Q: What does DFT-LDA give for neutral V$_{\mathrm{Al}}$ (site 1 of 3) in Al$_{3}$GaO$_{6}$ (R3) (40-atom cell, from the pure elements) (remark: doubtful: it includes the strain energy of another functional's geometry)?
A: The defect formation energy is 12.6 eV.

Q: What does DFT (PBEsol) give for neutral V$_{\mathrm{Se}}$ in ThSbSe (P4/nmm) (24-atom cell, from the pure elements)?
A: The defect formation energy is 4.3 eV.

Task: estimate the BLYP result for neutral Al$_{\mathrm{i}}$ in MgCu2-type SrAl$_{2}$ (Fd$\bar{3}$m) (24-atom cell, Al-rich) (remark: doubtful: it includes the strain energy of another functional's geometry).
Answer: defect formation energy 2.1 eV

Task: estimate the DFT (PBEsol) result for a neutral Se vacancy (site 2 of 5) in TeSe5 (P1) (30-atom cell, Se-rich).
Answer: defect formation energy 1.2 eV

Task: estimate the vdW-DF-C09 result for neutral Ge$_{\mathrm{Se}}$ (site 2 of 3) in La$_{3}$CuGeSe$_{7}$ (P6$_{3}$) (24-atom cell, from the pure elements) (remark: doubtful: it includes the strain energy of another functional's geometry).
Answer: defect formation energy 3.8 eV

Q: What does PW91 give for neutral Sr$_{\mathrm{i}}$ in SrZn$_{13}$ (Fm$\bar{3}$c) (28-atom cell, Zn-rich) (remark: doubtful: it includes the strain energy of another functional's geometry)?
A: The defect formation energy is 7.7 eV.

Task: estimate the DFT-LDA result for neutral V$_{\mathrm{Ti}}$ in H-phase Ti$_{2}$CS (32-atom cell, from the pure elements) (remark: doubtful: it includes the strain energy of another functional's geometry).
Answer: defect formation energy 5.3 eV

Q: What does PET-OMAD-S (machine-learned potential) give for neutral V$_{\mathrm{Ru}}$ in RuNi (R$\bar{3}$m) (32-atom cell, Ru-rich)?
A: The defect formation energy is 1.7 eV.

Q: What does DFT (PBE) give for a neutral Ge-on-S antisite in a sheet of GeS2 (36-atom cell, S-rich)?
A: The defect formation energy is 1.5 eV.

Q: What does MACE-MPA-0+D3(BJ) (machine-learned potential) give for a neutral Se vacancy in a sheet of Al2TeSe (36-atom cell, from the pure elements)?
A: The defect formation energy is 3.4 eV.

Q: What does DFT (PBE) give for a neutral Cu interstitial in wurtzite GaN (P63mc) (36-atom cell, Ga-rich)?
A: The defect formation energy is 5.5 eV.

Task: estimate the DFT (PBEsol) result for neutral V$_{\mathrm{Ge}}$ (site 3 of 3) in Ge$_{3}$Si$_{5}$ (Cm) (32-atom cell, Ge-rich) (remark: doubtful: it includes the strain energy of another functional's geometry).
Answer: defect formation energy 3.6 eV

Q: What does r2SCAN+rVV10 give for a neutral P vacancy (next to 3 Al and 1 In) in InAl2P3 (Imm2) (30-atom cell, from the pure elements) (remark: doubtful: it includes the strain energy of another functional's geometry)?
A: The defect formation energy is 4.2 eV.

Task: estimate the rev-vdW-DF2 result for neutral O$_{\mathrm{i}}$ in BP (P$\bar{6}$m2) (36-atom cell, P-rich).
Answer: defect formation energy -1.3 eV

Task: estimate the DFT (PBEsol) result for neutral V$_{\mathrm{As}}$ in BaAgAs (P6$_{3}$/mmc) (24-atom cell, from the pure elements).
Answer: defect formation energy 3.1 eV

Q: What does MACE-MPA-0+D3(BJ) (machine-learned potential) give for neutral V$_{\mathrm{Se}}$ (site 1 of 6) in InGaSe$_{2}$ (P3m1) (36-atom cell, from the pure elements)?
A: The defect formation energy is 2.9 eV.

Q: What does PET-OMat-S (machine-learned potential) give for neutral V$_{\mathrm{N}}$ (next to 6 Sc) in Sc$_{3}$TiN$_{4}$ (Pm$\bar{3}$m) (32-atom cell, from the pure elements)?
A: The defect formation energy is 3.7 eV.

Task: estimate the DFT-LDA result for neutral V$_{\mathrm{Si}}$ (next to 1 Co and 3 Ni) in CoNi$_{3}$Si$_{8}$ (Pmmm) (24-atom cell, from the pure elements).
Answer: defect formation energy 1.7 eV

Task: estimate the DFT (PBE) result for neutral Vac$_{\mathrm{V}}$ (6-fold site) in Ta$_{2}$VN$_{3}$ (P3) (36-atom cell, from the pure elements).
Answer: defect formation energy 3.3 eV

Q: What does r2SCAN+rVV10 give for a neutral Si-on-Ge antisite (site 2 of 2) in Ge2SiN4 (Cc) (28-atom cell, from the pure elements) (remark: doubtful: it includes the strain energy of another functional's geometry)?
A: The defect formation energy is -2.5 eV.

Q: What does PET-MAD-S 1.6 (machine-learned potential) give for neutral Vac$_{\mathrm{Hf}}$ in HfTiVN$_{3}$ (P3m1) (24-atom cell, from the pure elements)?
A: The defect formation energy is 2.4 eV.

Task: estimate the DFT (PBEsol) result for neutral V$_{\mathrm{O}}$ (next to 1 Hf and 2 Zr) in Hf$_{2}$ZrTiO$_{8}$ (Pm) (24-atom cell, from the pure elements).
Answer: defect formation energy 5.8 eV

Task: estimate the SevenNet-0+D3(BJ) (machine-learned potential) result for neutral Si$_{\mathrm{Ge}}$ in GeSi$_{2}$N$_{4}$ (P2$_{1}$/m) (28-atom cell, from the pure elements).
Answer: defect formation energy -2.4 eV

Task: estimate the DFT-LDA result for neutral H$_{\mathrm{i}}$ in In$_{2}$GaAlS$_{6}$ (R3) (30-atom cell, from the pure elements) (remark: doubtful: it includes the strain energy of another functional's geometry).
Answer: defect formation energy 0.7 eV